Calculated properties

AlN(101̄0) slab with a single H adsorbed on every top-layer N and a single NH₂ on every top-layer Al, band of the N-H stretch of NH bonded to Al and Mo (one mode per cell) at the reacting site after the step N-H* + MoO2Cl2 → N-MoO2Cl* + HCl, 0.9 nm² supercell by r²SCAN+rVV10 (remark: the product may have lower forms) -> harmonic normal-mode frequency 3408 1/cm, ν_anh (Morse estimate) 3248 1/cm, harmonic wavenumber after deuteration (H → D) 2488 1/cm
a-SiO₂ (4.1 OH/nm²), band of the bend of OH bonded to Si (mixed with the Si-O stretch of OH bonded to Si; motion of the slab's own bonds; the higher in wavenumber of 2 such; one mode per cell) at the reacting site before the step O-H* + SiMe3Cl → O-SiMe2Cl* + CH4, 1.5 nm² supercell by r²SCAN+rVV10 (remark: such values missed their lab check in r2SCAN+rVV10; one small patch, and a learned potential made the glass; less sure, as it couples to atoms that were held) -> harmonic normal-mode frequency 868 1/cm
diamond cubic silicon, substitutional Bi atom next to a substitutional N atom (Bi_Si–N_Si), charge 0, C3v symmetry, local vibrational mode: the only one, 2-fold degenerate by RPBE at r²SCAN's lattice -> vibrational wavenumber in the harmonic approximation using a cell with 64 sites and a single k point 660 1/cm
a-HfO₂ (6.7 OH/nm²), band of the O-H stretch of OH bonded to two Hf (the 3rd highest in wavenumber of 3 such; one mode per cell), 1.2 nm² supercell by rev-vdW-DF2 (remark: such values missed their lab check in r2SCAN+rVV10; one small patch, and a learned potential made the glass) -> harmonic normal-mode frequency 3627 1/cm